Calculated properties

the reaction CH2CHCH2* + O* → CH2CHCH* + OH* on Ru(0001)
functional: rev-vdW-DF2
remark: not checked against measurements
reaction energy for separately adsorbed reactants and products: 0.41 eV